{"compound": "Ti₅Nb₃CN₇", "space_group": "Cm, no. 8", "system": "substitutional tungsten on the niobium site (W_Nb) (site 2 of 2), 1 in every 6 substituted", "method": "hybrid DFT (HSE06)", "substitution energy [eV]": 2.04}
{"compound": "CN", "space_group": "Pnnm, no. 58", "system": "substitutional arsenic on the carbon site (As_C), 1 in every 16 substituted", "method": "LAK", "remark": "doubtful: it includes the strain energy of another functional's geometry", "substitution energy [eV]": 7.43}
{"compound": "Sc₂RuCo", "space_group": "P4/mmm, no. 123", "system": "substitutional palladium on the cobalt site (Pd_Co), 1 in every 8 substituted", "method": "r2SCAN+rVV10", "substitution energy [eV]": -1.56}
{"compound": "Cu₂CdGeTe₄", "space_group": "I4̄2m, no. 121", "system": "substitutional titanium on the copper site (Ti_Cu), 1 in every 8 substituted", "method": "PET-OMat-S (machine-learned potential)", "substitution energy [eV]": 0.11}
{"compound": "H-phase Ti₂AlC", "system": "substitutional vanadium on the aluminum site, 1 in every 8 substituted", "method": "PET-OMat-S (machine-learned potential)", "substitution energy [eV]": 1.80}
{"compound": "Au₆CuIn₃", "space_group": "R3̄, no. 148", "system": "substitutional gallium on the gold site (Ga_Au) (next to 5 Au, 1 Cu and 5 In), 1 in every 24 substituted", "method": "DFT (r2SCAN)", "remark": "doubtful", "substitution energy [eV]": 0.22}
{"compound": "SrAuCuSi2", "space_group": "I-4m2", "system": "Zn substituting for Cu, 1 in 5", "method": "rMS-RPBEl", "remark": "doubtful: it includes the strain energy of another functional's geometry", "substitution energy [eV]": -0.02}
{"compound": "LaAuO3", "space_group": "P21/m", "system": "Zn substituting for Au, 1 in 6", "method": "r2SCAN+rVV10", "remark": "doubtful: it includes the strain energy of another functional's geometry", "substitution energy [eV]": -1.13}
{"compound": "ordered Cs₀.₅Li₀.₅Cl", "space_group": "P4/nmm, no. 129", "system": "substitutional selenium on the chlorine site (Se_Cl) (6-fold site), 1 in every 16 substituted", "method": "PBEsol+D3(BJ)", "remark": "doubtful: it includes the strain energy of another functional's geometry", "substitution energy [eV]": 3.81}
{"compound": "SnHgS₂", "space_group": "P3m1, no. 156", "system": "substitutional bromine on the sulfur site (Br_S) (site 1 of 2), 1 in every 18 substituted", "method": "PET-OMat-S (machine-learned potential)", "substitution energy [eV]": -0.08}
{"compound": "ilmenite CdSnO3", "space_group": "R-3", "system": "P substituting for Sn, 1 in 8", "method": "hybrid DFT (HSE06)", "remark": "doubtful: it includes the strain energy of another functional's geometry", "substitution energy [eV]": 0.31}
{"compound": "Cd2Zn3SSe4", "space_group": "C2", "system": "Mg substituting for Zn (next to 1 S and 3 Se), 1 in 9", "method": "DFT (PBEsol)", "substitution energy [eV]": -1.09}
{"compound": "Pt₅S₂Se₃Te₅", "space_group": "P3m1, no. 156", "system": "substitutional bismuth on the tellurium site (Bi_Te) (site 4 of 5), 1 in every 15 substituted", "method": "PET-OMat-S (machine-learned potential)", "remark": "doubtful: it includes the strain energy of another functional's geometry", "substitution energy [eV]": 0.22}
{"compound": "LaRu₂Ga₃", "space_group": "P6/mmm, no. 191", "system": "substitutional germanium on the gallium site (Ge_Ga), 1 in every 18 substituted", "method": "r2SCAN+SOC", "remark": "doubtful: it includes the strain energy of another functional's geometry", "substitution energy [eV]": 0.18}
{"compound": "LuCuIn", "space_group": "P31m", "system": "Zr substituting for Lu, 1 in 9", "method": "r2SCAN-L", "remark": "doubtful: it includes the strain energy of another functional's geometry", "substitution energy [eV]": 0.50}
{"compound": "Fr₂PtCl₆", "space_group": "Fm3̄m, no. 225", "system": "substitutional selenium on the chlorine site (Se_Cl), 1 in every 24 substituted", "method": "BEEF-vdW", "remark": "doubtful: it includes the strain energy of another functional's geometry", "substitution energy [eV]": 2.17}
{"compound": "AuTeH", "space_group": "P1̄, no. 2", "system": "substitutional iodine on the tellurium site (I_Te), 1 in every 12 substituted", "method": "optB88-vdW", "substitution energy [eV]": 0.15}
{"compound": "ordered Ge₀.₆Si₀.₄", "space_group": "I4̄m2, no. 119", "system": "substitutional tin on the silicon site (Sn_Si) (site 1 of 2), 1 in every 20 substituted", "method": "MACE-MPA-0 (machine-learned potential)", "substitution energy [eV]": 0.33}
{"compound": "ZrNi2Si2", "space_group": "I4/mmm", "system": "Pd substituting for Ni, 1 in 10", "method": "SevenNet-l3i5 (machine-learned potential)", "substitution energy [eV]": 0.29}
{"compound": "SrAgSi", "space_group": "P6₃/mmc, no. 194", "system": "substitutional potassium on the strontium site (K_Sr), 1 in every 8 substituted", "method": "DFT (r2SCAN)", "substitution energy [eV]": 1.99}
{"compound": "silicon disulfide (SiS₂)", "space_group": "P2₁/c, no. 14", "system": "substitutional chromium on the silicon site (Cr_Si), 1 in every 12 substituted", "method": "r2SCAN+rVV10", "remark": "doubtful: it includes the strain energy of another functional's geometry", "substitution energy [eV]": 1.00}
{"compound": "ditungsten boride (W₂B)", "space_group": "I4/mcm, no. 140", "system": "substitutional arsenic on the tungsten site (As_W), 1 in every 16 substituted", "method": "DFT (LDA)", "remark": "doubtful: it includes the strain energy of another functional's geometry", "substitution energy [eV]": 2.53}
{"compound": "Lu2ScAlO6", "space_group": "C2/m", "system": "Ti substituting for Sc, 1 in 4", "method": "r2SCAN+D3(BJ)-ATM", "substitution energy [eV]": 1.74}
{"compound": "EuIrAl₄Si₂", "space_group": "P4/mmm, no. 123", "system": "substitutional rhodium on the iridium site (Rh_Ir), 1 in every 4 substituted", "method": "DFT (r2SCAN)", "substitution energy [eV]": 0.24}